First-principles data

Q: What does Hartree-Fock give for Mg2ZnAsClI2 (space group Pm) (remark: doubtful: it includes the strain energy of another functional's geometry)?
A: The energy of mixing from Zn3AsClI2 and Mg3AsClI2 in the Pm structure is -40.10 meV/atom.

Task: estimate the PET-MAD-S 1.6 (machine-learned potential) result for CuAgZnGeS4 (space group I-4).
Answer: transverse speed of sound in a polycrystal 2.312 km/s and elastic Debye temperature 285.0 K

Q: What does HSEsol give for YAlCO (space group R-3m)?
A: The calculated smallest direct gap is 1.932 eV.

Task: estimate the HSE result for K2PdS2 (space group Cmc21).
Answer: mean electron mass 0.74 m_e

Q: What does GGA-PBEsol give for Zr4Cu (space group I4/mmm) (with the lattice vectors of Zr4Ag) (remark: doubtful)?
A: The Drude plasma energy (in the basal plane) is 3.130 eV.

Task: estimate the r²SCAN result for Zr8Co2NiPt (space group P422).
Answer: density of states within about 0.4 eV of the Fermi level 1.157 states/eV per atom

Q: What does HSE give for SnSi2Ge3 (space group P3m1) (-1.5% (0001) biaxial strain) (remark: doubtful)?
A: The calculated band gap is 0.27 eV.

Q: What does HSEsol give for MgYSc2O (space group P4/mmm)?
A: The density of states within about 0.2 eV of the Fermi level is 0.464 states/eV per atom.